Simulation summary

Compound  Case  measured  Method  Remark  Result
VSi$_2$ on a c-BN(110) substrate  -  -  r²SCAN  -  specific interfacial energy 3.83 J/m2
Al in place of Si at the interface of SiO2 on Si(001), abrupt model  1.69×10¹⁴ per cm²  -  r²SCAN  energies inside the insulator are largely the cost of charging the slab; an idealized interface; this method failed its lab check  energy with respect to the main interfacial site when replacing Si in the silicon interior 1.18 eV; energy at the substitutional site in the sixth Si atomic layer relative to the main interface site 1.13 eV; relative energy (Si site in the 3rd Si atomic layer vs. main interface site) 1.10 eV; site energy w.r.t. the main interface site (substitutional, 1st Si atomic layer) 0.00 eV; energy change on moving the impurity from the main interface site to the Si site in the bulk of SiO$_2$ 1.96 eV
Ba on a Si(001) substrate  -  -  r²SCAN with HSE06 band edges  -  electron injection barrier 0.07 eV; hole injection barrier 1.05 eV
Fm$\bar{3}$m PbS(100)/Pnnm RuP$_2$(101)  -  -  r²SCAN+rVV10  -  ideal work of separation (W$_{sep}$) 1.12 J/m2; shortest interfacial contact distance 2.29 Å; interfacial dipole -1.38 eV
I4$_1$/a NbO$_2$(100)/I4/mmm Ba$_2$ZrO$_4$(110)  -  -  r²SCAN+rVV10  -  ideal work of separation (W$_{sep}$) 1.51 J/m2; shortest interfacial contact distance 1.92 Å; interfacial dipole 0.78 eV
P6$_3$/mmc BN(0001)/C2/m Ga$_2$O$_3$(100)  -  -  r²SCAN+rVV10  -  ideal work of separation (W$_{sep}$) 0.39 J/m2; shortest interfacial contact distance 2.99 Å; interfacial dipole -0.28 eV
PbSnO$_3$/Sr$_{0.5}$Ca$_{0.5}$Zr$_{0.5}$Sn$_{0.5}$O$_3$ grown on PbSnO$_3$(001)  -  -  a dielectric-dependent hybrid with spin–orbit coupling  this method failed a lab check: barrier for electrons  conduction band discontinuity ΔE$_c$ (positive if higher in Sr$_{0.5}$Ca$_{0.5}$Zr$_{0.5}$Sn$_{0.5}$O$_3$) 2.263 eV
VSi$_2$ on a Si(001) substrate, with segregated Ag  -  -  r²SCAN  -  specific interfacial energy 1.72 J/m2
La(111) on Ta-ended Ta2N(10−11) (ε-Fe2N structure)  -  -  r²SCAN+rVV10  this method failed its lab check  separation work 3.50 J/m2; W$_{ad}$ (capped at 2γ_metal) 1.70 J/m2; wetting angle 0 degrees
Sb on ZnSe(001)  -  Sb on ZnSe: Schottky barrier for electrons 1.34 eV (300 K, n-type; average where reported values spread)  r²SCAN with HSE06 band edges  this method failed a lab check: a barrier's change between two contacts on one III–V crystal; this method failed a lab check: a barrier's change between two nitrides or other such compounds on Si or Ge  electron injection barrier 1.32 eV; hole injection barrier 0.97 eV
P21212 Pd7Se4(100) on Fd-3m YPt2(100)  -  -  r²SCAN+rVV10  -  ideal work of separation (W$_{sep}$) 3.50 J/m2; shortest interfacial contact distance 2.62 Å; work function difference (Pd$_7$Se$_4$ minus YPt$_2$) 2.00 eV
Au(001) on Ta3N5(110) (pseudobrookite structure)  -  -  r²SCAN+rVV10  -  interface distance d$_{int}$ 1.99 Å